Calculations on intermetallic Ti2Ru in Cmcm, orthorhombic with r2SCAN+rVV10 yield a formation enthalpy of -0.58 eV atom⁻¹.

Calculations on Sr2AuO2Br in R-3m, rhombohedral (on the lattice of Ba2AuO2Br) with HSE06 hybrid DFT yield a computed min. direct gap of 3.763 eV.

With CAM-B3LYP, we obtain for Ag2ScF5 (silver scandium fluoride) in Immm, orthorhombic (on the lattice of Ag2AlF5) a computed min. direct gap of 6.646 eV.

Calculations on SiO2 in Ibam (-2.4% biaxial strain in the (010) plane) with rev-vdW-DF2 yield a computed E_g of 5.71 eV. Experiment gives unstrained SiO2 (quartz, P3121) a band gap of 9.0 eV (approximate).

Calculations on intermetallic TaRuAl in Imma, orthorhombic with PET-OMat-S (machine-learned potential) yield a formation enthalpy of -0.35 eV atom⁻¹.

Calculations on Sn4Zn2S3Se3 in P3m1, trigonal with DFT-LDA yield a computed min. direct gap of 0.485 eV.

Calculations on MgCdGe2Bi3As in P1, triclinic with DFT-LDA yield a DOS within ~0.4 eV of E_F of 0.111 states/eV per atom and a ΔH_mix relative to MgCdGe2As4 (I-4) and MgCdGe2Bi4 (I-4) of 9.818 meV per atom.

With r2SCAN0, we obtain for BaCo2F6 (barium cobalt fluoride) in P-31m, trigonal (+0.8% uniaxial strain along [11-20]) a total magnetic moment per atom of 0.67 μB/atom.

Calculations on Ag2InGaF6 (silver indium gallium fluoride) in C2/m, monoclinic with PET-MAD-S 1.6 (machine-learned potential) (remark: without LO-TO splitting) yield a highest optical phonon frequency at Γ of 534 cm^-1.

With HSE06 hybrid DFT, we obtain for CaLa2SiN in P4/mmm (remark: without LO-TO splitting) a highest optical phonon frequency at Γ of 353 cm^-1.

With RPA@r2SCAN, we obtain for HfPdGe (hafnium palladium germanide) in F-43m, cubic a formation enthalpy of -0.75 eV atom⁻¹.

Calculations on ordered Sc0.5Al0.5N in P4/mmm, tetragonal (at 3 GPa) with DFT (PBEsol) (remark: without LO-TO splitting) yield a highest optical phonon frequency at Γ of 643 cm^-1.

With CHGNet 0.3.0 (machine-learned potential), we obtain for Ga4BAs5 in I-4m2, tetragonal (+2% uniaxial strain along [100], other dimensions held) a strain energy per atom of 1.284 meV per atom and an axial stress under uniaxial loading (tensile positive) of 0.928 GPa.

Calculations on PN2F5 in P1 with r2SCAN+D3(BJ) (remark: doubtful) yield a static relative permittivity of 2.0.

Calculations on InGa3P3Sb in R3m, rhombohedral (+1% biaxial strain in the (0001) plane, other dimensions held) with r2SCAN meta-GGA (remark: without LO-TO splitting) yield a highest optical phonon frequency at Γ of 359 cm^-1.

With SevenNet-l3i5 (machine-learned potential), we obtain for Hf2GeN in P6_3/mmc, hexagonal (-2.4% biaxial strain in the (0001) plane) a V/N of 14.8 Å^3/atom.

With SCAN+rVV10, we obtain for SnMoTe4 in Pmmn a DOS within ~0.4 eV of E_F of 0.559 states/eV per atom.

With r2SCAN meta-GGA, we obtain for intermetallic La2Zn3 in P-3m1, trigonal a DOS within ~0.2 eV of E_F of 0.708 states/eV per atom, a direction-averaged Drude plasma frequency of 3.783 eV, an intraband plasma frequency ω_p (E ∥ ab) of 3.659 eV, an orientation-averaged ρλ product of 15.77 10⁻¹⁶ Ω m², a ρλ perpendicular to the c-axis of 16.86 10⁻¹⁶ Ω m² and an out-of-plane (c-axis) ρλ product of 13.96 10⁻¹⁶ Ω m².

Calculations on CaPdAs (calcium palladium arsenide) in P-6m2, hexagonal with PBEsol+SOC yield a DOS within ~0.2 eV of E_F of 0.455 states/eV per atom and an average electron speed at the Fermi level of 6.175 10⁵ m/s.

With DFT-LDA, we obtain for Ba2MgSb2 (barium magnesium antimonide) in P-3m1, trigonal a computed E_g of 0.00 eV.

With Stillinger-Weber (force field), we obtain for Zn3S2Se in P6_3mc, hexagonal a V/N of 20.9 Å^3/atom.

Calculations on TiZnSi (titanium zinc silicide) in Cmcm, orthorhombic with PET-OMAD-S (machine-learned potential) yield a formation enthalpy of -0.43 eV atom⁻¹.

Calculations on Li4CaSb2 (lithium calcium antimonide) in R-3m, rhombohedral with DFT-LDA (remark: doubtful: it includes the strain energy of another functional's geometry) yield a formation enthalpy of -0.81 eV atom⁻¹.

With AM05, we obtain for PdAuO2 (palladium gold oxide) in P6_3/mmc, hexagonal a V/N of 14.1 Å^3/atom.

With PET-OMat-S (machine-learned potential), we obtain for ordered Si0.5Ge0.25Sn0.25 in P3m1, trigonal (at 1.5 GPa) a V/N of 24.2 Å^3/atom.

With PET-MAD-S 1.6 (machine-learned potential), we obtain for K2Li4BiAs (potassium lithium bismuth arsenide) in Pmm2, orthorhombic a lowest q = 0 optical phonon frequency ν_opt (minus sign if imaginary) of 71.37 cm^-1.

With r2SCAN+D3(BJ)-ATM, we obtain for LaAlPAs in R3m, rhombohedral a m_e* of 0.94 m₀.

Calculations on stannite Cu2HgSiTe4 with DFT-LDA yield a V/N of 26.7 Å^3/atom.

Calculations on PdAgC2 (palladium silver carbide) in R-3m, rhombohedral with HSE06 hybrid DFT yield a bulk modulus of 161 GPa.

With HSE06 hybrid DFT, we obtain for YZn3As3 (yttrium zinc arsenide) in P6_3/mmc, hexagonal a computed E_g of 0.78 eV.

With PET-OMat-S (machine-learned potential), we obtain for In3P2Bi in I-4m2, tetragonal an average lattice thermal conductivity at 300 K of 3.926 W m-1 K-1, a κ_lat ⊥ c at 300 K of 4.612 W m-1 K-1 and a lattice thermal conductivity (κ_xx + κ_yy + κ_zz)/3 at 300 K with one isotope per element of 3.930 W m-1 K-1.

Calculations on MnSiO3 in R-3, rhombohedral (+1.6% biaxial strain in the (0001) plane) with r2SCAN+rVV10 yield a total magnetic moment per atom of 0.00 μB/atom.